{"formula": "amorphous HfO2 with 6.7 OH per nm²", "case": "Hf(NO3)4 adsorbed on a full inhibitor layer of acetic acid (bound by AcOH + OH* → C2H3O2* + H2O; 6.7 per nm²), 1.19 nm² cell", "xc": "optB88-vdW//r2SCAN+rVV10", "remark": "not checked against measurements; one patch of a glass that a learned potential made", "molecular adsorption energy (negative if bound) [eV]": -1.81}
{"formula": "a-Al2O3 (7.2 OH/nm²)", "case": "reaction O-H* + MoCl5 → O-MoCl4* + HCl at a full inhibitor layer of FC6H4NH2 (bound by FC6H4NH2 + OH* → C6H5NF* + H2O; 3.6 per nm²), less one molecule per cell,, surface cell area 1.11 nm²", "xc": "rev-vdW-DF2//r2SCAN+rVV10", "remark": "not checked against measurements; one patch of a glass that a learned potential made; the slab has a lower form", "transition-state energy (relative to the separated reactants) [eV]": -0.21, "activation barrier (from the adsorbed state) [eV]": 0.62, "shift of the transition-state energy by the inhibitor (inhibited less uninhibited surface, each at its best site) [eV]": 0.80}
{"formula": "bare Cu(111)", "case": "reaction Ru(tmm)(CO)3 → Ru(tmm)(CO)2* + CO* (Ru(tmm)(CO)3 = tricarbonyl(trimethylenemethane)ruthenium) at a full inhibitor layer of butanoic acid (bound by nPrCOOH → C4H7O2* + ½ H2; 6.1 per nm²), 1.48 nm² cell", "xc": "r2SCAN+rVV10", "remark": "a surface atom is drawn up, over an unknown barrier; an unconfirmed saddle; the inhibitors move aside, over an unknown barrier", "reacting Ru-C distance at the transition state [Å]": 2.69, "reacting C-Cu distance at the transition state [Å]": 1.82}
{"formula": "clean Ru(0001) surface", "case": "reaction [C6H5S]* + HfCp(NMe2)3 → NMe2* + [C6H5S]Hf(C5H5)(NMe2)2* (HfCp(NMe2)3 = (cyclopentadienyl)tris(dimethylamido)hafnium) at a full inhibitor layer of benzenethiol (bound by PhSH → C6H5S* + ½ H2; 1.9 per nm²), 1.57 nm² supercell, gas pressure 10 Pa", "xc": "transition-state theory on rev-vdW-DF2//r2SCAN+rVV10", "remark": "not checked against measurements; an unconfirmed saddle; the product can fall back, so it assumes a further step that takes 1 s; with estimated vibrations", "log10 of the net rate per site in s⁻¹, ignoring competing reactions (150 °C)": -23.6, "log10 of the net rate per site in s⁻¹, ignoring competing reactions (250 °C)": -22.1, "log10 of the net rate per site in s⁻¹, ignoring competing reactions (350 °C)": -21.8}